Simulation summary

Within r2SCAN+rVV10, a free-standing (010) film of 6 cation layers cut from brookite (Pbca) TiO2 (indexed on a 9.2 × 5.4 × 5.1 Å cell, with 2 H2O taken up on each face per 47 Å² cell) (remark: not checked against measurements; these methods wrongly put other TiO2 phases below rutile) is found to have an energy relative to the bulk rutile (P42/mnm) phase and free H2O at 0 K of 70.5 meV per cation and an energy of the crystal that it was cut from relative to the bulk rutile (P42/mnm) phase of -15.8 meV per cation.